Computed values

[LAK on r2SCAN geometries] a-InZnO (In:Zn = 1:2), In atom (bonded to 5 O; 3.31 Å from the defect) at interstitial H (charge -1; as a hydroxyl; nearest metals In at 2.5 Å, In at 2.6 Å, In at 2.8 Å, In at 2.9 Å and In at 3.3 Å) (remark: such values missed their lab check, which had only other elements; a learned potential made the glass; metals trap two of the electrons, and in HSE06 such forms are almost never as stable as charge +1; includes a lasting rearrangement of the glass): indium-115 quadrupolar coupling C_Q = 298 MHz
[PBEsol ΔSCF on r2SCAN+rVV10 geometries] bare rutile SnO2(110), surface Sn atom (bonded to 5 O, and to O of the adsorbate; 1.5 Å below the adsorbate-free surface's top heavy atom; one of 2 alike) beside reacted hexafluoroacetylacetone (enol) (split into C5HF6O2 (on Sn) and H (on O)), coverage 0.78 per nm² (remark: its lab check passed, but had no case like this; other products may be lower): Sn 3d5/2 BE shift from the substrate signal = 0.27 eV
[r2SCAN meta-GGA] Ga₂O₃ with an amorphous structure, O atom (bonded to 3 Ga; 2.70 Å from the defect) at an O vacancy with one H 2.9 Å away (charge -1; as H on metal; the missing O was bonded to 3 Ga; the metals nearest to the vacant site are Ga at 1.3 Å, Ga at 1.6 Å, Ga at 2.6 Å, Ga at 3.5 Å and Ga at 3.5 Å) (remark: such values missed their lab check; a learned potential made the glass; metals trap two of the electrons): ¹⁷O quadrupolar coupling constant C_Q = 5.07 MHz, ηQ = 0.42
[RPBE on rescaled r2SCAN geometries] hexagonal Ta₅N₆ in P6₃/mcm, F bound to the Ta vacancy, the lowest of the inequivalent Ta sites, F next to 2 Ta and 4 N, including the vacancy's formation, F taken from F2 gas, removed Ta referred to the pure element (remark: not checked against measurements; the real crystal is probably full of vacancies, unlike this ideal one; a site further from the vacancy may bind it more): solution energy E_sol excluding zero-point energy = -0.07 eV, solution energy with zero-point vibrational energy (ZPVE) evaluated at the r2SCAN level = -0.01 eV